{"compound": "hcp-Ti symmetric tilt GB, GB plane (30-31), tilt axis [1-210]", "method": "r2SCAN", "remark": "this method missed its lab check; r2SCAN puts another bulk phase lower; may depend on the cell's size", "specific grain boundary energy [J/m²]": 0.610, "boundary excess volume Vxs per unit area [Å]": 0.16}